{"compound": "NiTi2S4", "space_group": "No. 12", "method": "r²SCAN", "ΔH_f [eV/atom]": -1.33}
{"compound": "EuSiSe3", "space_group": "P-1", "method": "r2SCAN+rVV10", "remark": "the magnetic order is undecided", "max. atomic moment [μB]": 6.88, "μ_0M [T]": 0.60, "ferromagnetic stabilization energy relative to the lowest competing magnetic order [meV per magnetic atom]": 1}
{"compound": "LaNi3B2", "space_group": "No. 191", "method": "r²SCAN", "ΔH_f [eV/atom]": -0.31}
{"compound": "GdAu4In", "space_group": "F-43m", "method": "GGA-PBE", "crystallographic density D_x [g/cc]": 13.99, "energy relative to competing phases [meV per atom]": 81, "E_coh per atom [eV/atom]": 3.49, "DOS at E_F [per eV per atom]": 0.25}